Calculated properties

compound & system & method & remark & result \\
\hline
the aqueous cleavage of the Si-N bond of Si(NH2)3-NH2 (a cluster model of silicon nitride) by water & 6 further explicit waters, in pure water, associative path & r2SCAN-D4/SMD//B3LYP-D4 & this method missed its lab check; the change with temperature is unreliable; ωB97M-V's Si-N barriers are far below those from measured etch rates & log10 k (Eyring, per bond, k in s⁻¹, 80 °C, pure water) 3.1; log10 k (Eyring, per bond, k in s⁻¹, 160 °C, pure water) 3.3 \\
aqueous Si(OSiH$_3$)F$_2$-OSiH$_3$ + F⁻ reaction (Si–O cleavage, SiO$_2$ cluster model) & no extra explicit waters, [etchant] = 1 mol/L, by an associative mechanism & DLPNO-CCSD(T)/CBS//B3LYP-D4 plus ωB97M-V/SMD solvation & this method missed its lab check; the change with temperature is unreliable; rough, as its top isn't a saddle; with so few waters the barrier may be far off & common logarithm of the transition-state theory (TST) rate per bond per second in 1 molar etchant at 80 °C -4.1 \\
the aqueous cleavage of the Ge-Ge bond of Ge(SiH3)2(OH)-GeH3 (a cluster model of SiGe) by HF2⁻ & 3 further explicit waters, etchant at 1 mol/L, direct path with no adduct & ωB97M-V/C-PCM//B3LYP-D4 & this method missed its lab check; the change with temperature is unreliable; ωB97M-V's barriers for Ge and SiGe are far above those from measured etch rates & common logarithm of the transition-state theory (TST) rate per bond per second in 1 molar etchant at 80 °C -7.8 \\
neutral aqueous hydrolysis of GeH$_2$(OH)–SeGeH$_3$ (a cluster mimicking GeSe) at the Ge–Se bond & in neat water with 3 additional explicit waters, direct route without adduct formation & r2SCAN-D4/SMD//B3LYP-D4 & this method missed its lab check; the change with temperature is unreliable & log10 k (Eyring, per bond, k in s⁻¹, 80 °C, pure water) 2.1; log10 k (Eyring, per bond, k in s⁻¹, 160 °C, pure water) 2.5 \\
H$_2$PO$_4$⁻-mediated Si–N bond breaking in the Si(OH)F$_2$-NHSiH$_3$ cluster model of silicon nitride in water & 3 added explicit waters, c(etchant) = 1 mol/L, along the associative path & ωB97M-V/C-PCM//B3LYP-D4 & this method missed its lab check; the change with temperature is unreliable; ωB97M-V's Si-N barriers are far below those from measured etch rates & common logarithm of the transition-state theory (TST) rate per bond per second in 1 molar etchant at 80 °C 7.9; common logarithm of the transition-state theory (TST) rate per bond per second in 1 molar etchant at 160 °C 6.8 \\
breaking of the Si-O bond in a cluster model of SiO$_2$, SiF$_3$-OSiH$_3$, on reaction with HF$_2$⁻ in the aqueous phase & 6 added explicit waters, c(etchant) = 1 mol/L, along the associative path & PBE0-D3(BJ)/SMD//B3LYP-D4 & this method missed its lab check; the change with temperature is unreliable & common logarithm of the transition-state theory (TST) rate per bond per second in 1 molar etchant at 80 °C 6.1 \\
aqueous oxidation of the Ge-H bond of Ge(GeH3)3-H (a cluster model of germanium) by peracetic acid with HF & 3 extra explicit H2O, preassociated etchant at 1 mol/L, concerted oxidation & r2SCAN-D4/SMD//B3LYP-D4 & this method missed its lab check; the change with temperature is unreliable; B3LYP-D4 and ωB97M-V disagree, so the saddle may be misplaced; ωB97M-V's barriers for Ge and SiGe are far above those from measured etch rates & base-10 logarithm of the per-bond Eyring rate in s⁻¹ at 80 °C and a pre-associated etchant concentration of 1 mol L⁻¹ 2.8 \\
aqueous Si(SiH$_3$)(OH)$_2$-H + NH$_2$O⁻ reaction (Si-H cleavage, Si cluster model) & 3 added explicit waters, c(etchant) = 1 mol/L, along the associative path & LC-ωPBE-D3(BJ)/SMD//B3LYP-D4 & this method missed its lab check; the change with temperature is unreliable; a lower path may exist & common logarithm of the transition-state theory (TST) rate per bond per second in 1 molar etchant at 80 °C 2.1 \\
reaction Si(OH)$_3$-Si(SiH$_3$)$_3$ + F⁻ (Si-Si cleavage, aqueous, Si cluster model) & 3 added explicit waters, c(etchant) = 1 mol/L, along the associative path & LC-ωPBE-D3(BJ)/SMD//B3LYP-D4 & this method missed its lab check; the change with temperature is unreliable & common logarithm of the transition-state theory (TST) rate per bond per second in 1 molar etchant at 80 °C 3.4 \\
the aqueous cleavage of the Si-O bond of Si(OH)2F-OSiH3 (a cluster model of SiO2) by HF2⁻ & 4 further explicit waters, etchant at 1 mol/L, associative path & r2SCAN-D4/SMD//B3LYP-D4 & this method missed its lab check; the change with temperature is unreliable & common logarithm of the transition-state theory (TST) rate per bond per second in 1 molar etchant at 80 °C 7.9 \\
the aqueous cleavage of the Ga-N bond of Ga(OH)F(H2O)-NHGa(OH)2(H2O) (a cluster model of GaN) by OH⁻ & 3 further explicit waters, etchant at 1 mol/L, hydrolysis & LC-ωPBE-D3(BJ)/SMD//B3LYP-D4 & this method missed its lab check; the change with temperature is unreliable; the metal has fewer neighbors than in many solids, so may react far more easily than its film; the metal may hold too few waters; ωB97M-V's barriers on metals are below measured ones; forms with a further bridge, which can be much lower, were left out & common logarithm of the transition-state theory (TST) rate per bond per second in 1 molar etchant at 80 °C 4.2 \\
the aqueous cleavage of the In-N bond of In(OH)F(H2O)-NHIn(OH)2(H2O) (a cluster model of InN) by OH⁻ & 3 further explicit waters, etchant at 1 mol/L, hydrolysis & PBE0-D3(BJ)/SMD//B3LYP-D4 & this method missed its lab check; the change with temperature is unreliable; the metal has fewer neighbors than in many solids, so may react far more easily than its film; the metal may hold too few waters; ωB97M-V's barriers on metals are below measured ones; forms with a further bridge, which can be much lower, were left out & common logarithm of the transition-state theory (TST) rate per bond per second in 1 molar etchant at 80 °C 4.7 \\